With LAK on r2SCAN geometries, we obtain for a Ga atom (bonded to 5 O; to 4 O without the defect; 3.85 Å from the defect) at an O vacancy (charge +2; the missing O was bonded to 2 In and 2 Zn; nearest metals Zn at 1.6 Å, Zn at 1.9 Å, In at 2.5 Å, In at 2.6 Å and Ga at 3.0 Å) in amorphous InGaZnO4 (cooled at 270 K/ps) (remark: such values missed their lab check; a learned potential made the glass; includes a lasting rearrangement of the glass) a C_Q(⁷¹Ga) of -26.2 MHz.